Computed values

According to BEEF-vdW on rev-vdW-DF2 geometries, an ordered monolayer of the sulfonic acid C8H18O3S (R-SO3H → RSO3* + ½ H2, R = octyl) on unmodified molybdenum (110) (packing density 3.58 molecules/nm², 1 per supercell) (remark: not checked against measurements) has an average reaction energy per adsorbate (uncoated surface and gas as reference, negative = favourable) of -2.66 eV and a work function of the unfunctionalized surface of 4.79 eV.